| crystal | system | method | remark | initial-state O 1s binding-energy shift (relative to its element's mean in the defect-free film) [eV] | initial-state O 1s binding-energy shift (relative to the same atom without the defect) [eV] |
|---|---|---|---|---|---|
| amorphous mixed oxide of indium, gallium and zinc in the atomic proportions 1:1:4 | O atom (bonded to 1 In and 2 Ga; to 1 In, 1 Ga and 1 Zn without the defect; 3.71 Å from the defect) at interstitial H (charge -1; as a hydroxyl; nearest metals Ga at 2.4 Å, Ga at 2.6 Å, Ga at 2.6 Å, Zn at 2.7 Å and Zn at 2.8 Å) | r2SCAN | not checked against measurements; a learned potential made the glass; it may ionize in a larger cell; metals trap two of the electrons, and in HSE06 such forms are almost never as stable as charge +1; includes a lasting rearrangement of the glass; without the cell's charged background, about 0.2 eV higher per unit of positive charge; with the core hole its sign may differ | 0.40 | 0.52 |
| amorphous In-Ga oxide (In:Ga = 1:5) | O atom (bonded to 2 Ga; 2.91 Å from the defect) at an O vacancy holding one H (charge -1; as H on metal; the missing O was bonded to 1 In and 2 Ga; nearest metals Ga at 1.4 Å, Ga at 1.6 Å, In at 2.4 Å, Ga at 2.8 Å and Ga at 3.4 Å) | r2SCAN | not checked against measurements; a learned potential made the glass; metals trap two of the electrons, and in HSE06 such forms are almost never as stable as charge +1; without the cell's charged background, about 0.2 eV higher per unit of positive charge; with the core hole its sign may differ | -1.67 | -0.17 |
| amorphous In-Zn-O with In:Zn = 1:3 | O atom (bonded to 2 In and 2 Zn; to 1 In and 2 Zn without the defect; 3.90 Å from the defect) at an O vacancy holding two H (charge +2; as one H on metal and a hydroxyl; the missing O was bonded to 1 In and 3 Zn; nearest metals In at 1.9 Å, Zn at 2.2 Å, Zn at 2.2 Å, Zn at 2.3 Å and In at 3.3 Å) | r2SCAN | not checked against measurements; a learned potential made the glass; without the cell's charged background, about 0.2 eV higher per unit of positive charge; with the core hole its sign may differ | -0.32 | 0.00 |
| amorphous mixed oxide of indium, gallium and zinc in the atomic proportions 2:1:3 | O atom (bonded to 2 In and 2 Zn; 2.52 Å from the defect) at an O vacancy holding one H (charge +1; as H on metal; the missing O was bonded to 4 In; nearest metals In at 2.1 Å, In at 2.2 Å, In at 2.4 Å, In at 2.7 Å and Zn at 3.0 Å) | r2SCAN | not checked against measurements; a learned potential made the glass; without the cell's charged background, about 0.2 eV higher per unit of positive charge; with the core hole its sign may differ | 0.22 | 0.41 |
| amorphous In-Ga-Zn oxide (In:Ga:Zn = 2:1:1) | O atom (bonded to 1 In, 1 Ga and 1 Zn; to 1 In, 1 Ga and 2 Zn without the defect; 2.72 Å from the defect) at interstitial H (charge +1; as a hydroxyl; nearest metals Zn at 2.5 Å, In at 2.5 Å, Ga at 2.7 Å, In at 2.7 Å and In at 2.9 Å) | r2SCAN | not checked against measurements; a learned potential made the glass; includes a lasting rearrangement of the glass; without the cell's charged background, about 0.2 eV higher per unit of positive charge; with the core hole its sign may differ | -0.36 | -0.39 |
| amorphous Ga-Zn-O with Ga:Zn = 5:1 | O atom (bonded to 4 Ga; 3.08 Å from the defect) at an O vacancy holding one H (charge -1; as H on metal; the missing O was bonded to 3 Ga; nearest metals Ga at 1.6 Å, Ga at 1.7 Å, Ga at 2.1 Å, Ga at 3.2 Å and Ga at 3.6 Å) | r2SCAN | not checked against measurements; a learned potential made the glass; metals trap two of the electrons; without the cell's charged background, about 0.2 eV higher per unit of positive charge; with the core hole its sign may differ | 0.74 | -0.10 |
| amorphous In2O3 | O atom (bonded to 3 In; 3.31 Å from the defect) at interstitial H (charge -1; as H on metal; nearest metals In at 1.9 Å, In at 2.8 Å, In at 2.8 Å, In at 3.1 Å and In at 3.5 Å) | r2SCAN | not checked against measurements; a learned potential made the glass; usually not the lowest form at this charge; without the cell's charged background, about 0.2 eV higher per unit of positive charge; with the core hole its sign may differ | -0.42 | 0.01 |
| amorphous mixed oxide of indium, gallium and zinc in the atomic proportions 1:4:1 | O atom (bonded to 1 In, 2 Ga and 1 Zn; 2.52 Å from the defect) at interstitial H (charge -1; as H on metal; nearest metals Zn at 1.8 Å, In at 1.9 Å, Ga at 2.9 Å, Zn at 2.9 Å and In at 3.1 Å) | r2SCAN | not checked against measurements; a learned potential made the glass; usually not the lowest form at this charge; without the cell's charged background, about 0.2 eV higher per unit of positive charge; with the core hole its sign may differ | 0.10 | 0.00 |
| a-InGaZnO4 at a low density of 4.75 g/cm³ | O atom (bonded to 2 In and 1 Ga; to 2 In, 1 Ga and 1 Zn without the defect; 3.17 Å from the defect) at an O vacancy with one H 4.1 Å away (charge +1; as H on metal; the missing O was bonded to 2 Ga and 1 Zn; the metals nearest to the vacant site are Zn at 2.0 Å, Ga at 2.5 Å, Ga at 3.3 Å, In at 3.6 Å and In at 3.7 Å) | r2SCAN | not checked against measurements; a learned potential made the glass; includes a lasting rearrangement of the glass; without the cell's charged background, about 0.2 eV higher per unit of positive charge; with the core hole its sign may differ | 0.52 | -0.33 |
| amorphous In-Ga-O with In:Ga = 2:1 | O atom (bonded to 4 In; 3.54 Å from the defect) at interstitial H (charge -1; as H on metal; nearest metals In at 1.8 Å, In at 2.0 Å, In at 2.1 Å, Ga at 3.2 Å and In at 3.5 Å) | r2SCAN | not checked against measurements; a learned potential made the glass; usually not the lowest form at this charge; without the cell's charged background, about 0.2 eV higher per unit of positive charge; with the core hole its sign may differ | -0.08 | -0.04 |
| amorphous In-Zn-O with In:Zn = 2:1 | O atom (neighbours Zn at 2.13 Å (which has 4 O), In at 2.16 Å (6 O), In at 2.16 Å (5 O), In at 2.24 Å (6 O); 1.73 Å from the defect) at an O vacancy (charge +2; the missing O was bonded to 3 In and 1 Zn; nearest metals Zn at 2.0 Å, In at 2.4 Å, In at 2.5 Å, In at 2.6 Å and In at 3.3 Å) | r2SCAN | not checked against measurements; a learned potential made the glass; without the cell's charged background, about 0.2 eV higher per unit of positive charge; with the core hole its sign may differ | 0.63 | 0.96 |
| amorphous mixed oxide of indium, gallium and zinc in the atomic proportions 10:1:1 | O atom (bonded to 4 In; 3.43 Å from the defect) at interstitial H (charge +1; as a hydroxyl; nearest metals Zn at 2.5 Å, In at 2.8 Å, In at 2.9 Å, In at 2.9 Å and In at 3.0 Å) | r2SCAN | not checked against measurements; a learned potential made the glass; without the cell's charged background, about 0.2 eV higher per unit of positive charge; with the core hole its sign may differ | -0.05 | 0.16 |
| amorphous In-Zn-O with In:Zn = 1:1 | O atom (bonded to 2 In and 2 Zn; 3.30 Å from the defect) at an O vacancy (charge +2; the missing O was bonded to 4 In; nearest metals In at 2.6 Å, In at 2.7 Å, In at 2.7 Å, In at 2.8 Å and Zn at 3.4 Å) | r2SCAN | not checked against measurements; a learned potential made the glass; includes a lasting rearrangement of the glass; without the cell's charged background, about 0.2 eV higher per unit of positive charge; with the core hole its sign may differ | 0.29 | 0.00 |
| amorphous mixed oxide of indium, gallium and zinc in the atomic proportions 3:2:1 | O atom (bonded to 3 In and 1 Zn; 3.96 Å from the defect) at interstitial H (charge +1; as a hydroxyl; nearest metals In at 2.5 Å, Zn at 2.5 Å, Zn at 2.8 Å, In at 2.9 Å and In at 3.0 Å) | r2SCAN | not checked against measurements; a learned potential made the glass; without the cell's charged background, about 0.2 eV higher per unit of positive charge; with the core hole its sign may differ | 0.37 | -0.21 |
| amorphous In-Zn oxide (In:Zn = 5:1) | O atom (bonded to 4 In and 1 Zn; 3.06 Å from the defect) at interstitial H (charge +1; as a hydroxyl; nearest metals Zn at 2.4 Å, In at 2.6 Å, Zn at 2.7 Å, In at 2.7 Å and In at 2.8 Å) | r2SCAN | not checked against measurements; a learned potential made the glass; without the cell's charged background, about 0.2 eV higher per unit of positive charge; with the core hole its sign may differ | 0.34 | 0.15 |
| amorphous mixed oxide of indium, gallium and zinc in the atomic proportions 2:3:1 | O atom (bonded to 3 In and 1 Zn; 2.43 Å from the defect) at interstitial H (charge -1; as H on metal; nearest metals Zn at 1.7 Å, Ga at 2.0 Å, In at 2.2 Å, In at 2.3 Å and Zn at 2.9 Å) | r2SCAN | not checked against measurements; a learned potential made the glass; usually not the lowest form at this charge; without the cell's charged background, about 0.2 eV higher per unit of positive charge; with the core hole its sign may differ | -0.14 | 0.15 |
| amorphous In-Ga-O with In:Ga = 1:2 | O atom (bonded to 3 Ga; 2.96 Å from the defect) at an O vacancy (charge 0; the missing O was bonded to 1 In and 2 Ga; nearest metals Ga at 1.5 Å, In at 1.9 Å, Ga at 2.4 Å, In at 3.2 Å and Ga at 3.6 Å) | r2SCAN | not checked against measurements; a learned potential made the glass; with the core hole its sign may differ | -0.20 | -0.27 |
| amorphous Ga-Zn-O with Ga:Zn = 2:1 | O atom (bonded to 2 Ga and 1 Zn; 2.98 Å from the defect) at an O vacancy (charge +2; the missing O was bonded to 2 Ga and 1 Zn; nearest metals Zn at 2.4 Å, Ga at 2.5 Å, Ga at 2.8 Å, Ga at 2.9 Å and Zn at 3.3 Å) | r2SCAN | not checked against measurements; a learned potential made the glass; without the cell's charged background, about 0.2 eV higher per unit of positive charge; with the core hole its sign may differ | 0.02 | 0.21 |
| amorphous mixed oxide of indium, gallium and zinc in the atomic proportions 5:1:3 | O atom (bonded to 2 In and 2 Zn; 3.61 Å from the defect) at interstitial H (charge -1; as a hydroxyl; nearest metals Zn at 2.3 Å, Zn at 2.4 Å, In at 2.5 Å, Zn at 2.7 Å and Ga at 2.8 Å) | r2SCAN | not checked against measurements; a learned potential made the glass; the structure isn't a minimum in HSE06; it may ionize in a larger cell; metals trap two of the electrons, and in HSE06 such forms are almost never as stable as charge +1; includes a lasting rearrangement of the glass; without the cell's charged background, about 0.2 eV higher per unit of positive charge; with the core hole its sign may differ | -0.24 | -0.15 |
| amorphous In-Zn-O with In:Zn = 1:5 | O atom (bonded to 1 In and 3 Zn; 2.99 Å from the defect) at an O vacancy holding one H (charge -1; as H on metal; the missing O was bonded to 1 In and 3 Zn; nearest metals Zn at 1.7 Å, Zn at 1.9 Å, In at 2.1 Å, Zn at 2.6 Å and Zn at 2.9 Å) | r2SCAN | not checked against measurements; a learned potential made the glass; it may ionize in a larger cell; metals trap two of the electrons, and in HSE06 such forms are almost never as stable as charge +1; without the cell's charged background, about 0.2 eV higher per unit of positive charge; with the core hole its sign may differ | -0.07 | -0.28 |
| amorphous mixed oxide of indium, gallium and zinc in the atomic proportions 4:1:1 | O atom (bonded to 4 In; to 3 In without the defect; 2.44 Å from the defect) at an O vacancy with one H 2.5 Å away (charge -1; as H on metal; the missing O was bonded to 4 In; the metals nearest to the vacant site are In at 1.9 Å, In at 2.0 Å, In at 2.0 Å, In at 2.4 Å and In at 3.7 Å) | r2SCAN | not checked against measurements; a learned potential made the glass; the structure isn't a minimum in HSE06; it may ionize in a larger cell; metals trap two of the electrons, and in HSE06 such forms are almost never as stable as charge +1; includes a lasting rearrangement of the glass; without the cell's charged background, about 0.2 eV higher per unit of positive charge; with the core hole its sign may differ | 0.00 | -0.08 |
| amorphous Ga-Zn-O with Ga:Zn = 1:5 | O atom (bonded to 4 Zn; 3.64 Å from the defect) at interstitial H (charge +1; as a hydroxyl; nearest metals Zn at 2.4 Å, Zn at 2.4 Å, Zn at 2.5 Å, Zn at 2.6 Å and Zn at 2.8 Å) | r2SCAN | not checked against measurements; a learned potential made the glass; includes a lasting rearrangement of the glass; without the cell's charged background, about 0.2 eV higher per unit of positive charge; with the core hole its sign may differ | -0.31 | -0.18 |
| amorphous mixed oxide of indium, gallium and zinc in the atomic proportions 3:1:1 | O atom (bonded to 2 In, 1 Ga and 1 Zn; 3.54 Å from the defect) at an O vacancy (charge +2; the missing O was bonded to 2 In and 2 Zn; nearest metals Zn at 2.1 Å, In at 2.2 Å, In at 2.4 Å, Zn at 3.1 Å and In at 3.8 Å) | r2SCAN | not checked against measurements; a learned potential made the glass; without the cell's charged background, about 0.2 eV higher per unit of positive charge; with the core hole its sign may differ | 0.41 | -0.07 |
| amorphous In-Ga-Zn oxide (In:Ga:Zn = 5:1:6) | O atom (neighbours Zn at 1.87 Å (which has 4 O), In at 2.04 Å (5 O), In at 2.16 Å (6 O); 2.88 Å from the defect) at an O vacancy holding one H (charge -1; as H on metal; the missing O was bonded to 3 In and 1 Ga; nearest metals In at 2.2 Å, In at 2.6 Å, Ga at 2.7 Å, In at 2.8 Å and In at 3.3 Å) | r2SCAN | not checked against measurements; a learned potential made the glass; it may ionize in a larger cell; metals trap two of the electrons, and in HSE06 such forms are almost never as stable as charge +1; without the cell's charged background, about 0.2 eV higher per unit of positive charge; with the core hole its sign may differ | -1.15 | -1.32 |
| amorphous In-Zn-O with In:Zn = 1:2 | O atom (bonded to 1 In and 3 Zn; 1.68 Å from the defect) at an O vacancy holding two H (charge +2; as one H on metal and a hydroxyl; the missing O was bonded to 1 In and 3 Zn; nearest metals Zn at 1.9 Å, Zn at 2.0 Å, In at 2.2 Å, Zn at 2.2 Å and Zn at 2.8 Å) | r2SCAN | not checked against measurements; a learned potential made the glass; without the cell's charged background, about 0.2 eV higher per unit of positive charge; with the core hole its sign may differ | 0.04 | 0.00 |
| amorphous Ga2O3 | O atom (bonded to 3 Ga; 3.49 Å from the defect) at interstitial H (charge +1; as a hydroxyl; nearest metals Ga at 2.4 Å, Ga at 2.5 Å, Ga at 2.8 Å, Ga at 3.0 Å and Ga at 3.1 Å) | r2SCAN | not checked against measurements; a learned potential made the glass; includes a lasting rearrangement of the glass; without the cell's charged background, about 0.2 eV higher per unit of positive charge; with the core hole its sign may differ | 0.01 | -0.03 |
| amorphous Ga-Zn oxide (Ga:Zn = 1:1) | O atom (bonded to 2 Ga and 1 Zn; 3.39 Å from the defect) at an O vacancy (charge +2; the missing O was bonded to 2 Ga and 1 Zn; nearest metals Zn at 2.5 Å, Ga at 2.9 Å, Ga at 2.9 Å, Zn at 2.9 Å and Ga at 3.1 Å) | r2SCAN | not checked against measurements; a learned potential made the glass; includes a lasting rearrangement of the glass; without the cell's charged background, about 0.2 eV higher per unit of positive charge; with the core hole its sign may differ | 0.48 | 0.47 |
| amorphous In-Ga-Zn oxide (In:Ga:Zn = 3:1:2) | O atom (bonded to 3 In and 1 Ga; 3.07 Å from the defect) at an O vacancy holding one H (charge +1; as H on metal; the missing O was bonded to 1 In and 2 Zn; nearest metals Zn at 1.9 Å, Zn at 2.0 Å, In at 2.1 Å, In at 3.3 Å and Ga at 3.4 Å) | r2SCAN | not checked against measurements; a learned potential made the glass; without the cell's charged background, about 0.2 eV higher per unit of positive charge; with the core hole its sign may differ | 0.63 | 0.23 |
| amorphous In-Ga-O with In:Ga = 3:1 | O atom (bonded to 3 In; 2.84 Å from the defect) at interstitial H (charge -1; as H on metal; nearest metals In at 1.8 Å, In at 1.9 Å, In at 2.9 Å, In at 3.2 Å and In at 3.3 Å) | r2SCAN | not checked against measurements; a learned potential made the glass; usually not the lowest form at this charge; without the cell's charged background, about 0.2 eV higher per unit of positive charge; with the core hole its sign may differ | -0.67 | -0.21 |
| amorphous mixed oxide of indium, gallium and zinc in the atomic proportions 1:3:2 | O atom (bonded to 1 In, 1 Ga and 2 Zn; 3.85 Å from the defect) at interstitial H (charge -1; as H on metal; nearest metals Ga at 1.8 Å, Zn at 1.8 Å, Zn at 2.8 Å, In at 2.9 Å and Ga at 3.1 Å) | r2SCAN | not checked against measurements; a learned potential made the glass; usually not the lowest form at this charge; without the cell's charged background, about 0.2 eV higher per unit of positive charge; with the core hole its sign may differ | 0.21 | -0.39 |
| amorphous In-Ga-O with In:Ga = 1:1 | O atom (bonded to 2 In and 1 Ga; 3.34 Å from the defect) (the lower in shift of 2 such) at an O vacancy with one H 3.4 Å away (charge -1; as H on metal; the missing O was bonded to 3 In and 1 Ga; the metals nearest to the vacant site are In at 1.5 Å, In at 2.0 Å, Ga at 2.2 Å, In at 3.3 Å and Ga at 3.6 Å) | r2SCAN | not checked against measurements; a learned potential made the glass; metals trap two of the electrons, and in HSE06 such forms are almost never as stable as charge +1; without the cell's charged background, about 0.2 eV higher per unit of positive charge; with the core hole its sign may differ | -0.15 | -0.34 |